Simulation summary

Crystal  Method  Remark  Rate per path of hopping along the step's foot (25 °C) [s⁻¹]  Rate per path of hopping along the step's foot (100 °C) [s⁻¹]  Rate per path of hopping along the step's foot (250 °C) [s⁻¹]  Rate per path of hopping along the step's foot (400 °C) [s⁻¹]
single Cu adatom at a B-type step on Cu(111) with Mg in every other edge site  transition-state theory on RPBE with r²SCAN+rVV10's prefactor  the same calculation in r2SCAN+rVV10 missed its lab check on barriers; the adatom is metastable, as it's lower once it enters or rearranges the surface; the added element's arrangement is assumed  120000  3.5e+06  1.7e+08  1.4e+09
Ru adatom on Ru(0001) at a B step with a triangular microfacet and Mg at every third edge site  transition-state theory on PBEsol  the same calculation in r2SCAN+rVV10 missed its lab check on barriers; the adatom is metastable, as it's lower once it enters or rearranges the surface; functionals disagree on its spin; the added element's arrangement is assumed  1.5e-09  2.6e-05  1.8  840
a single Rh adatom at a B step (with a triangular microfacet), with Sb in every second site of its edge, of Rh(111)  transition-state theory on PBEsol  the same calculation in r2SCAN+rVV10 missed its lab check on barriers; the adatom is metastable, as it's lower once it enters or rearranges the surface; the added element's arrangement is assumed  9.9  1800  690000  1.8e+07
one adsorbed Ir atom at an A-type step (square microfacet) of Ir(111) with an alternating Ir–Sn step edge  transition-state theory on r²SCAN+rVV10  this method missed its lab check on barriers; the adatom is metastable, as it's lower once it enters or rearranges the surface; the added element's arrangement is assumed  2.6e-08  0.00030  12  4600